| crystal | space group | system | functional | remark | ballistic conductance relative to the clean film along the same crystal direction |
|---|---|---|---|---|---|
| Mo | Im3̄m, No. 229 | free-standing (100) slab, 0.63 nm thick,, 4 atomic layers, with 10.1 F atoms/nm² adsorbed in an ordered layer on the top face, 300 K, current along [001] | r2SCAN | not checked against measurements; for the clean film: magnetic here, unlike the bulk, perhaps spuriously; for the clean film: functionals differ widely on its moments | 0.696 |
| NiSi2 | Fm-3m | free-standing 0.62 nm thick (111) film, 6 atomic layers, both faces Si-terminated and cut 0.78 Å above the next Ni layer, with 8 O atoms/nm² adsorbed in an ordered layer on the top face, 300 K, current along [10-1] | RPBE on rescaled r2SCAN geometries | not checked against measurements; for the clean film: a slightly lower magnetic state may exist | 0.655 |
| Ir | Fm-3m | free-standing 1.11 nm thick (111) film, 5 atomic layers, with 7.8 N atoms/nm² adsorbed in an ordered layer on the top face, 300 K, current along [1-21] | r2SCAN | not checked against measurements; the adsorbed layer is unstable against desorbing as molecules; for the clean film: its moments are unsure | 0.866 |
| Mo1 Si2 | I4/mmm, No. 139 | free-standing (001) slab, 0.78 nm thick,, 6 atomic layers, both faces Si-terminated and cut 1.29 Å above the next Mo layer, with 9.7 O atoms/nm² adsorbed in an ordered layer on the top face, 300 K, current along [010] | r2SCAN | not checked against measurements; partly reconstructed from the ideal cut; for the clean film: very sensitive to the Fermi level | 0.888 |